Simulation summary

| compound | symmetry | case | functional | remark | magnetic moment [μB per atom] |
|---|---|---|---|---|---|
| monoclinic Ag2 Cu3 F8 (110) surface | C2/m, No. 12 | 15.3 Å thick | r²SCAN+rVV10 | - | 0.23 |
| tetragonal Al4 Cr1 | I4/m, No. 87 | - | r²SCAN+SOC | - | 0.13 |
| Ba2PtNi | R3m | (11-20) surface, 4.3 Å film | r²SCAN | - | 0.26 |
| NiAu | P4/nmm | (001) surface, 13.9 Å film | PBEsol | - | 0.25 |
| tetragonal Co3 Ti1 | I4/mmm, No. 139 | - | TASK | doubtful | 0.86 |
| Co2PdNi | P-6m2 | (11-20) surface, 3.8 Å film | HISS | doubtful: the cells may be in different spin or electronic states, so their differences needn't come from the stated change | 1.34 |
| tetragonal Ca1 Mn1 Sb2 (101) surface | P4/nmm, No. 129 | 11.9 Å thick | r²SCAN | not the ground state | 0.91 |
| Ba1 Fe2 H6 | - | (10-11) slab, ~9 Å thick, indexed on the ordered crystal's axes | PBEsol | - | 0.54 |
| cubic Ca1 Fe3 O4 | Pm-3m, No. 221 | - | HSEsol | - | 1.50 |
| VRh8 | - | (100) film, about 8 Å thick ({110} on the underlying cubic axes), with Co for the outermost Rh | BEEF-vdW | doubtful | 0.75 |
| hexagonal Co3 Mn1 (11-20) surface | P-6m2, No. 187 | 3.7 Å thick | r²SCAN | - | 2.46 |
| Cs2 Ni1 Rh2 S4 | - | (110) slab, ca. 8 Å thick, in the ordered crystal's own setting, outermost S sites occupied by Se | BEEF-vdW | - | 0.08 |
| orthorhombic diiron phosphide (001) surface | Pnma, No. 62 | 12.9 Å thick | r²SCAN | - | 1.05 |
| CrFe5Pd2 | I4/mmm | - | vdW-DF2 | doubtful | 0.86 |
| cubic Ba2 Mn1 O6 Po1 (110) surface | Fm-3m, No. 225 | 5.8 Å thick | HSE12 | not the ground state | 0.30 |
| monoclinic Co3 Pt4 W2 (100) surface | C2/m, No. 12 | 12.1 Å thick | HSEsol | - | 0.45 |